compound; space group; system; theory; remark; electron-phonon coupling constant λ; electrons' mean free path at 300 K [nm]
TaTiB4; Pmmm, #47; 1 + 1 superlattice; PBEsol; -; 0.296; 17.25
HfV2WN4; Pmm2, #25; on the lattice of HfNb2WN4; PBEsol; doubtful; 0.248; 4.012
NbAl; Cmmm, #65; -; r2SCAN; -; 0.297; 12.64
Zr3Ga; Pm-3n, #223; -; r2SCAN; -; 0.667; 2.776
B2 PdCu; Pm-3m; -; PBEsol; -; 0.115; 26.99
Ti4N3O; Cmmm, #65; -; r2SCAN; -; 0.524; 4.614
Cr3Si-type Ti3Pt; -; -; PBEsol; -; 0.756; 1.852
TiZnAl; Immm, #71; -; r2SCAN; -; 0.179; 10.97
Zr2Zn2Sn; Cmmm; -; r2SCAN; -; 0.309; 5.628
PdAg; Fd-3m; -; PBEsol; -; 0.109; 28.78
rutile-type IrO2; -; +2% uniaxial strain along [100]; r2SCAN; -; 0.168; 15.13
NbZn; P21/m; on the lattice of MoZn; r2SCAN; -; 0.453; 5.379
Cu2STe; P-4m2, #115; +2.4% biaxial strain in the (100) plane, other dimensions held; PBEsol; -; 0.459; 6.355
Ta2MoW3; Cmmm, #65; -; r2SCAN; -; 0.231; 17.82
YZn2Al; Amm2, #38; -; r2SCAN; -; 0.306; 7.718
LaCuGa2Al; Imm2, #44; on the lattice of LaPtGa2Al; r2SCAN; -; 0.343; 10.70